Calculated properties

| formula | symmetry | case | theory | remark | result |
|---|---|---|---|---|---|
| IrGa2 | Immm | - | rev-vdW-DF2 | - | density of states within about 0.2 eV of the Fermi energy 0.261 states/eV per atom; average band velocity magnitude at EF 6.636 10⁵ m/s; Drude plasma energy ħω_p averaged over directions 4.952 eV; ⟨ρλ⟩ (orientational average) 15.77 10⁻¹⁶ Ω m² |
| Sr2Zn2In2GaPb3 | C2 | - | r2SCAN | - | density 7.420 g/cm3; avg. NN distance rNN 2.852 Å; unit-cell edge length a 6.911 Å; lattice parameter b 11.54 Å; c 6.932 Å; lattice angle β of the conventional cell 96.48 ° |
| Cs2NaLiZn2Se4 | C222 | - | vdW-DF2 | - | enthalpy of formation -1.13 eV/atom |
| Hg2Ga2S3Se | Cm | - | r2SCAN+rVV10 | - | mean atomic volume 23.9 Å³ per atom |
| PrIrPt | Imma | - | vdW-DF-cx+U+SOC | - | magnetic moment 0.67 μB per atom |
| Z phase (TaCrN) | - | - | PBEsol | - | enthalpy of formation -0.90 eV/atom |
| KRbAuBr3F | Pm | - | SevenNet-l3i5 (machine-learned potential) | - | lowest Γ-point phonon frequency excluding acoustic modes (imaginary reported as negative) 29.00 cm^-1 |
| Cd2Zn2S3Te | Amm2 | at 4 GPa | r2SCAN | without LO-TO splitting | highest-frequency Γ mode without LO–TO splitting 319 cm^-1 |
| NiPd3In8 | Pm-3m | - | HSE06 | - | theoretical band gap 0.00 eV |
| NbW4Mo | C2/m | at 6 GPa | v2-sregTM | - | density of states within about 0.2 eV of the Fermi energy 0.392 states/eV per atom |
| In3GaSe3S | R3m | +1.5% shear strain between [1-100] and [0001] | r2SCAN+D3(BJ) | - | lowest Γ-point phonon frequency excluding acoustic modes (imaginary reported as negative) 15.70 cm^-1 |
| KGaC2O6 | R-3 | - | r2SCAN | - | lowest Γ-point phonon frequency excluding acoustic modes (imaginary reported as negative) 119.7 cm^-1; ε∞ (isotropic average) 2.627; long-wavelength refractive index n∞ averaged over polarisation directions 1.621; optical anisotropy Δn (ne − no) -0.214 |